Simulation summary

At the BLYP level, monoclinic O3PbZr in P21/m (under 8 GPa) shows a calculated E_gap of 2.32 eV. According to SCAN0, tetragonal ordered Mg0.5Hg0.5Se in I-42d has a calculated E_gap of 2.42 eV. According to optB88-vdW, ScBrI2 in P21/m has a calculated E_gap of 1.61 eV. At the DFT-HSE06 level, orthorhombic AsMgSb in I212121 shows a calculated E_gap of 1.39 eV.